Calculated properties

Task: estimate the r2SCAN result for Ta₂Ti₃C₅ (C2/m).
Answer: bulk modulus K 292 GPa

Task: estimate the r2SCAN result for CaFe2O4-type calcium gallate.
Answer: bulk modulus K 190 GPa

Q: What does r2SCAN give for FeCo2Al8 (Immm)?
A: The bulk modulus K is 130 GPa.

Q: What does r2SCAN give for kyanite (Al₂SiO₅)?
A: The bulk modulus K is 192 GPa.
Experiment gives it a bulk modulus of 191.3 GPa (kyanite, 298 K).